{"compound": "Cu", "space_group": "Fm-3m", "system": "in uniaxial strain normal to (110), lateral lattice held", "method": "RPBE", "remark": "past the first instability in r2SCAN", "true tensile stress (at 19.5% tensile strain) [GPa]": 15.7, "true tensile stress (at 20.2% tensile strain) [GPa]": 15.9, "true tensile stress (at 21% tensile strain) [GPa]": 16.0, "true tensile stress (at 21.8% tensile strain) [GPa]": 16.1, "true tensile stress (at 22.5% tensile strain) [GPa]": 16.3, "true tensile stress (at 23.2% tensile strain) [GPa]": 16.4}
{"compound": "ruthenium monoaluminide (RuAl)", "space_group": "Pm-3m", "system": "pulled along [100] under a steady isostatic pressure of 8 GPa, otherwise free to deform, stress and strain zeroed after pressurization", "method": "RPBE", "true tensile stress (at 15% tensile strain) [GPa]": 24.0, "true tensile stress (at 16.2% tensile strain) [GPa]": 23.9, "true tensile stress (at 17.5% tensile strain) [GPa]": 22.8}
{"compound": "aluminium (Al)", "space_group": "Fm-3m", "system": "pulled along [100] under a steady isostatic pressure of 8 GPa, otherwise free to deform, stress and strain zeroed after pressurization", "method": "RPBE", "true tensile stress (at 15% tensile strain) [GPa]": 12.4}
{"compound": "Si", "space_group": "Fd-3m", "system": "under a constant hydrostatic tension of 2 GPa, in tension along [100], other stresses relaxed, stress and strain counted from the hydrostatic state", "method": "RPBE", "true tensile stress (at 30% tensile strain) [GPa]": 24.0, "true tensile stress (at 32.5% tensile strain) [GPa]": 22.9}
{"compound": "gallium mononitride (GaN)", "space_group": "P63mc", "system": "wurtzite phase, strained uniaxially along the (10-10) normal, zero transverse strain", "method": "RPBE", "true tensile stress (at 16.5% tensile strain) [GPa]": 28.5, "true tensile stress (at 18% tensile strain) [GPa]": 26.1}
{"compound": "aluminium nitride (AlN)", "space_group": "P63mc", "system": "ordered alloy formed by replacing 1 out of every 8 Al atoms with Y, wurtzite, charge-neutral Al7YN8 supercell, space group P3m1, uniaxial tension along [0001], other stress components relaxed", "method": "r²SCAN", "true tensile stress (at 13.8% tensile strain) [GPa]": 30.0, "true tensile stress (at 15% tensile strain) [GPa]": 24.3}
{"compound": "tantalum(III) nitride (TaN)", "space_group": "P-6m2", "system": "isostructural with WC, tensile axis [0001], superposed isotropic pressure held at 4 GPa, remaining stresses relaxed, stress and strain with respect to the hydrostatically compressed crystal", "method": "PBEsol", "true tensile stress (at 1% tensile strain) [GPa]": 7.99, "true tensile stress (at 2.5% tensile strain) [GPa]": 19.2, "true tensile stress (at 5% tensile strain) [GPa]": 36.4, "true tensile stress (at 7.5% tensile strain) [GPa]": 51.8, "true tensile stress (at 10% tensile strain) [GPa]": 65.5, "true tensile stress (at 12.5% tensile strain) [GPa]": 77.6}
{"compound": "cobalt disilicide (CoSi2)", "space_group": "Fm-3m", "system": "cubic fluorite phase, [111] tensile loading, zero lateral and shear stresses", "method": "RPBE", "remark": "past the first instability in r2SCAN", "true tensile stress (at 25% tensile strain) [GPa]": 29.0, "true tensile stress (at 27.5% tensile strain) [GPa]": 30.3, "true tensile stress (at 30% tensile strain) [GPa]": 31.0, "true tensile stress (at 32.5% tensile strain) [GPa]": 30.9, "true tensile stress (at 35% tensile strain) [GPa]": 30.3}
{"compound": "germanium (Ge)", "space_group": "Fd-3m", "system": "one-dimensional strain normal to (110), laterally clamped", "method": "r²SCAN", "true tensile stress (at 18% tensile strain) [GPa]": 14.6, "true tensile stress (at 21% tensile strain) [GPa]": 15.3, "true tensile stress (at 24% tensile strain) [GPa]": 15.5, "true tensile stress (at 27% tensile strain) [GPa]": 15.5, "true tensile stress (at 30% tensile strain) [GPa]": 15.2}
{"compound": "gallium monoarsenide (GaAs)", "space_group": "F-43m", "system": "ordered alloy formed by replacing 1 out of every 8 Ga atoms with Zn, F-43m Ga7ZnAs8 cell, zero net charge, [111] tensile loading, transverse and shear stresses relaxed", "method": "PBEsol", "true tensile stress (at 1% tensile strain) [GPa]": 1.03, "true tensile stress (at 2.5% tensile strain) [GPa]": 2.59, "true tensile stress (at 5% tensile strain) [GPa]": 5.13, "true tensile stress (at 7.5% tensile strain) [GPa]": 7.54, "true tensile stress (at 10% tensile strain) [GPa]": 9.75, "true tensile stress (at 12.5% tensile strain) [GPa]": 11.5}
{"compound": "TiN", "space_group": "Fm-3m", "system": "in uniaxial strain normal to (110), lateral lattice held", "method": "RPBE", "remark": "past the first instability in r2SCAN", "true tensile stress (at 9% tensile strain) [GPa]": 32.6, "true tensile stress (at 12% tensile strain) [GPa]": 39.1, "true tensile stress (at 15% tensile strain) [GPa]": 43.9, "true tensile stress (at 18% tensile strain) [GPa]": 47.3, "true tensile stress (at 21% tensile strain) [GPa]": 49.5, "true tensile stress (at 24% tensile strain) [GPa]": 50.7}
{"compound": "Mo", "space_group": "Im-3m", "system": "under a constant hydrostatic pressure of 8 GPa, in tension along [100], other stresses relaxed, stress and strain counted from the hydrostatic state", "method": "r²SCAN", "true tensile stress (at 1% tensile strain) [GPa]": 4.25, "true tensile stress (at 2.5% tensile strain) [GPa]": 10.3, "true tensile stress (at 5% tensile strain) [GPa]": 19.3, "true tensile stress (at 7.5% tensile strain) [GPa]": 26.4, "true tensile stress (at 10% tensile strain) [GPa]": 31.5, "true tensile stress (at 12.5% tensile strain) [GPa]": 33.7}
{"compound": "elemental ruthenium (Ru)", "space_group": "P63/mmc", "system": "under [0001] uniaxial tensile stress", "method": "r²SCAN", "remark": "past the first instability in r2SCAN", "true tensile stress (at 7.5% tensile strain) [GPa]": 35.9, "true tensile stress (at 10% tensile strain) [GPa]": 43.9, "true tensile stress (at 12.5% tensile strain) [GPa]": 49.7, "true tensile stress (at 15% tensile strain) [GPa]": 52.7, "true tensile stress (at 17.5% tensile strain) [GPa]": 53.2, "true tensile stress (at 20% tensile strain) [GPa]": 52.5}
{"compound": "elemental tantalum (Ta)", "space_group": "Im-3m", "system": "under [100] uniaxial tensile stress", "method": "PBEsol", "true tensile stress (at 1% tensile strain) [GPa]": 1.57, "true tensile stress (at 2.5% tensile strain) [GPa]": 3.88, "true tensile stress (at 5% tensile strain) [GPa]": 7.25, "true tensile stress (at 7.5% tensile strain) [GPa]": 9.82, "true tensile stress (at 10% tensile strain) [GPa]": 12.2, "true tensile stress (at 12.5% tensile strain) [GPa]": 13.9}